Computed values

CHGNet 0.3.0 (machine-learned potential) run on orthorhombic ordered Ga0.5Al0.5N (Pna2_1, orthorhombic) finished: average volume per atom = 11.1 Å^3/atom
r2SCAN run on rhombohedral RhSmSr3O6 (R-3c, rhombohedral), substitutional Pd on the Rh site (Pd_Rh), 1 out of 4 finished: computed largest eigenvalue gap in the neighborhood of the Fermi level = 0.619 eV, computed electronic gap between occupied and empty levels = 0.000 eV
mBEEF run on orthorhombic VTi3N2 (Imma, orthorhombic) (remark: doubtful: it includes the strain energy of another functional's geometry) finished: E_form = -1.26 eV per atom
r2SCAN run on 211 MAX phase AlNb2C, substitutional Mg on the Al site (Mg_Al), 1 out of 8 finished: lattice parameter a = 3.106 angstrom, length of lattice vector c = 14.06 angstrom, average bond length at the dopant site (12 nearest neighbors) = 3.018 angstrom, change in cell volume per atom = 0.866 %
r²SCAN+SOC run on tetragonal PtTiBa (P4/nmm, tetragonal) (remark: doubtful: it includes the strain energy of another functional's geometry) finished: E_form = -0.66 eV per atom
HSE06 run on ScI3, substitutional Lu on the Sc site (Lu_Sc) in a sheet, 1 out of 8 finished: computed largest eigenvalue gap in the neighborhood of the Fermi level = 3.388 eV, computed electronic gap between occupied and empty levels = 3.388 eV
r²SCAN+rVV10 run on AgP2BiSe6 (R-3), sheet, 2 layers finished: harmonic mean of the directional hole effective masses = 1.116 m₀
r2SCAN run on Ca4Bi2Sb (I-42d) finished: lattice parameter a = 9.559 angstrom, length of lattice vector c = 9.645 angstrom